Computed values

Formula, Symmetry, System, Theory, Result
SnZrSe4, -, "two-dimensional crystal, uniaxial ΔL/L_0 = +4.8% along the in-plane direction orthogonal to a shortest lattice vector", DFT (LDA), "D(E) averaged from about 0.2 eV below to about 0.2 eV above E_F 0.178 states/eV per atom; strain energy 14.10 meV atom⁻¹; in-plane uniaxial stress (+ tensile, − compressive) 2.355 N/m"
Li3Ag3Sn2, R3m, "+1% uniaxial strain along [1-100], other dimensions held", PBE+D3, D(E) averaged from about 0.2 eV below to about 0.2 eV above E_F 0.253 states/eV per atom